Task: estimate the DFT-HSE06 result for a neutral Sc interstitial in Sc2ZrS3 in P63/mmc (36-atom cell).
Answer: density of states within about 0.4 eV of the Fermi level 0.394 states/eV per atom